First-principles data

clean Ru(0001), reaction [C2H2N3]H* + Ru(EtCp)2 → [C2H2N3]Ru(EtCp)* + EtCpH (Ru(EtCp)2 = bis(ethylcyclopentadienyl)ruthenium) at a full inhibitor layer of 1,2,4-triazole (bound by triazole → C2H3N3*; 3.8 per nm²), less one molecule per cell,, 1.57 nm² periodic slab, gas held at 10 Pa by transition-state theory on r2SCAN+rVV10 (remark: not checked against measurements; an unconfirmed saddle; the separated products may be too high; with estimated vibrations) -> log10 of the net rate per site in s⁻¹, ignoring competing reactions (150 °C) -15.5, log10 of the net rate per site in s⁻¹, ignoring competing reactions (250 °C) -12.8, log10 of the net rate per site in s⁻¹, ignoring competing reactions (350 °C) -11.0